DFT (PBEsol) predicts that rhombohedral PdRhSe3 (R-3) has an elastic modulus C33 of 121.3 GPa, an elastic modulus C44 of 26.28 GPa, a VRH Poisson's ratio of 0.395, a polycrystalline P-wave velocity of 4.465 km/s, an aggregate shear-wave velocity VS of 1.858 km/s and a Debye temperature from elastic wave velocities of 233.6 K.
vdW-DF-cx predicts that a (101)-oriented surface of tetragonal VIr3In2 (P4/mmm) (11.2 Å thick film) (remark: doubtful: it includes the strain energy of another functional's geometry) has a surface formation energy of 2.3 J/m2.
SOGGA gives a (101)-oriented surface of tetragonal Zr5Mo (P4/mmm) (9.5 Å thick film) a work function φ of 3.4 eV.
DFT-LDA predicts that tetragonal TiPt8 (I4/mmm) has a near-Fermi-level density of states (DOS, window half-width ≈ 0.2 eV) of 0.928 states/eV per atom.
r2SCAN meta-GGA gives a (100)-oriented surface of tetragonal CrGeO4 (I41md) (9.3 Å thick film) a near-Fermi-level density of states (DOS, window half-width ≈ 0.2 eV) of 0.204 states/eV per atom, a spin polarization near the Fermi level of 100 % and a largest local spin magnetic moment μ_spin of 2.264 μB.
HSE06 hybrid DFT gives a neutral S-on-Te antisite in Ge2TeS2 (Cc) (30-atom cell) a theoretical max. energy gap near EF of 2.284 eV and a theoretical electronic gap between occupied and empty levels of 2.284 eV.
HSE06 hybrid DFT gives tetragonal VWGe4 (P4/mmm) (remark: doubtful: it includes the strain energy of another functional's geometry) an E_f of 0.0 eV/atom.
PET-OMAD-S (machine-learned potential) gives the (001) surface of In5Sn2 (C2/m) (7.4 Å film) a surface formation energy of 0.4 J/m2.
DFT-LDA gives trigonal Na3Li3Zn2NiO6 (P31m) a magnetic moment of 0.1 Bohr magnetons per atom.
r2SCAN+SOC gives BaLaZn2Si2 (P-3m1) a near-Fermi-level density of states (DOS, window half-width ≈ 0.4 eV) of 0.473 states/eV per atom.
r2SCAN meta-GGA gives Ta2IrGa3 (P63/mmc) an a-axis length of 5.107 Å and a lattice parameter c of 8.057 Å.
HSE06 hybrid DFT gives a (100)-oriented surface of orthorhombic Ba2HgSbBi (Cmc21) (7.4 Å thick film) an ionization potential (IP) of 3.9 eV.
HSE06 hybrid DFT predicts that the (110) surface of CaBiO2I (Cmcm) (20.9 Å film) has an ionization potential (IP) of 6.0 eV.
r2SCAN meta-GGA gives a neutral In vacancy (site 3 of 3) in In6AlSb7 (Imm2) (28-atom cell) a mean outward relaxation of the nearest neighbours around the defect of -0.472 Å and a max. displacement of host atoms of 0.844 Å.
r2SCAN+SOC gives a neutral copper-on-yttrium antisite defect (Cu_Y) (18-fold site) in orthorhombic Y2Pt5Cu5 (Pmmm) (supercell size: 24 atoms) a near-Fermi-level density of states (DOS, window half-width ≈ 0.4 eV) of 0.454 states/eV per atom.
r2SCAN+D3(BJ) gives orthorhombic ordered In0.5Ga0.5Se (Pmm2) an a-axis length of 3.885 Å, a unit-cell edge length b of 16.53 Å and a lattice parameter c of 6.779 Å.
r2SCAN meta-GGA gives monoclinic Au7Ag5 (C2/m) an a-axis length of 12.46 Å, a unit-cell edge length b of 4.146 Å and a lattice parameter c of 9.082 Å.
SCAN+rVV10 predicts that a (010) film of HfIn2 (about 14 Å thick, with Cd for the outermost In) has a near-Fermi-level density of states (DOS, window half-width ≈ 0.2 eV) of 0.521 states/eV per atom.
HSE06 hybrid DFT predicts that a neutral N vacancy (next to 4 V and 2 W) in V2W2CN3 (Fmm2) (24-atom cell, from the pure elements) (remark: doubtful: it includes the strain energy of another functional's geometry) has a defect formation enthalpy ΔHf of 2.9 eV.
r2SCAN+SOC predicts that zinc substituting for aluminum (Zn_Al) in rhombohedral ordered Sc2CuGa0.5Al0.5 (R-3m) (1-in-4 replacement) (remark: doubtful: it includes the strain energy of another functional's geometry) has a substitution energy E_sub of 0.2 eV.
r2SCAN+rVV10 predicts that a neutral vacancy on the germanium sublattice (V_Ge) (site 4 of 14) in rhombohedral ordered Sn0.0625Ge0.875Si0.0625 (R3m) (48-atom cell, μi = μi(pure element)) (remark: doubtful: it includes the strain energy of another functional's geometry) has a defect formation enthalpy ΔHf of 2.6 eV.
r2SCAN+D3(BJ) predicts that a (110)-oriented surface of orthorhombic CuGeNO (Pmc21) (8.4 Å thick film) (remark: doubtful: it includes the strain energy of another functional's geometry) has a surface formation energy of 1.5 J/m2.
HSEsol gives triclinic ordered Tl2S0.5Te0.25Se0.25 (P-1) a volume of 31 Å^3/atom.
DFT (PBEsol) predicts that ZrRuIn (Cmcm) has a theoretical Eg of 0.0 eV.